Simulation summary

| crystal | symmetry | method | result |
|---|---|---|---|
| germanium(II) telluride | P3m1 | rev-vdW-DF2 | DOS near E_F (about ±0.2 eV) 0.145 states/eV per atom |
| Ag₂CS₃ | P2₁/m | r2SCAN+D3(BJ) | ΔH_f 0.0 eV per atom |
| Ca6MgCd3InGa | I4mm | r2SCAN+D3(BJ) | ΔH_f -0.4 eV per atom |
| Sn7Si | R3m | mBEEF | DOS near E_F (about ±0.2 eV) 0.048 states/eV per atom |